Formula; Space group; System; Functional; Remark; Computed minimum direct energy gap [eV]
Bi3SbSe6; R3m, #160; -; optB88-vdW; -; 0.163
Hg2Mg2Se3Te; P-4m2; -; HSE06 hybrid DFT; -; 0.998
AuGaSnS4; I-4; -; RS-DDH; -; 1.844
MgAl2Te4; R-3m, #166; -; HSE06+D3(BJ); -; 1.483
FeAsTe; P21/c, #14; uniaxial strain ε = -3% along [010]; N12; -; 0.809
Cd2Zn3S3Se2; Imm2, #44; +1% biaxial strain parallel to (010); r2SCAN+D3(BJ)-ATM; -; 1.656
BaSeSO6; R3, #146; under biaxial strain of +1.6% in the (0001) plane, other dimensions fixed; r2SCAN+D3(BJ); -; 4.306
AgAl3Bi2Te2; P-4m2; -; DFT (PBEsol); doubtful: the gap is so narrow that the bands may be crossed or inverted; 0.021
Ag2SnSTe2; Cmc21, #36; -; HSE06 hybrid DFT; -; 0.649
ScAg3As2O8; C2/m, #12; [010] axis strained by +3%, remaining dimensions unchanged; DFT (PBEsol); -; 1.065
YSc2InN4; Pmmm; +2.25% biaxial strain in the (010) plane; sX-LDA; -; 1.462
CaY2SnO6; R3, #146; under biaxial strain of +4.5% in the (10-10) plane, other dimensions fixed; r2SCAN meta-GGA; -; 3.856